a regular Si-O bond near the interface of amorphous La2O3 on amorphous SiO2, 2.7 Å into the amorphous SiO2 from interface 1, total charge 0, reaction: Si-O + a free H atom → Si• + H-O by HSE (remark: one path at one site in one model; an end point may not be fully relaxed; may include a change elsewhere in the stack; not checked against measurements) -> energy of the initial state relative to the neutral site alone and a free H atom 0.29 eV
an O vacancy near the interface of amorphous SiO2 on amorphous InGaZnO4 (model 2), 1.8 Å into the amorphous SiO2 from interface 1, total charge 0, reaction: Si-Si + a free H atom → Si• + H-Si, or a bridge of H by HISS (remark: one path at one site in one model; may include a change elsewhere in the stack; not checked against measurements) -> energy of the initial state relative to the neutral site alone and a free H atom 0.15 eV, energy of the transition state relative to the neutral site alone and a free H atom 0.22 eV, energy of the final state relative to the neutral site alone and a free H atom -2.48 eV
near-interface regular Si–O bond, a-HfO2 on a-SiO2, 1.3 Å into the amorphous SiO2 from interface 1, total charge 0, reaction: Si-O + a free H atom → Si• + H-O by r2SCAN+rVV10 (remark: one path at one site in one model; the bonds that change differ from those named; an end point may not be fully relaxed; not checked against measurements) -> energy of the initial state relative to the neutral site alone and a free H atom -0.12 eV
an O vacancy near the interface of amorphous SiO2 on monolayer MoS2, 2.5 Å into the amorphous SiO2 from interface 1, total charge 0, reaction: among the atoms of Si-Si + a free H atom, a step that breaks S-H and Si-Si and forms Si-O and Si-H by RPBE (remark: one path at one site in one model; the start was held apart, and is no minimum; may include a change elsewhere in the stack; not checked against measurements) -> energy of the initial state relative to the neutral site alone and a free H atom -0.27 eV